DFT results

GGA-PBEsol run on Cd4Hg4Te7Se [P3m1], +1.6% biaxial strain in the (10-10) plane finished: energy relative to the unstrained cell = 2.927 meV/atom, mean in-plane stress, positive in tension = 0.949 GPa
r²SCAN run on MgZn₄CdO₆ [P3m1], (0001) plane strained biaxially by +1.6% (remark: doubtful: it includes the strain energy of another functional's geometry) finished: energy relative to the unstrained cell = 9.483 meV/atom